MgCdGe2As4 [I-4], +1% uniaxial strain along [100] by PBE0 => calculated minimum direct energy gap 1.618 eV, strain-induced change in total energy 0.475 meV/atom, uniaxial stress σ (positive in tension) 0.617 GPa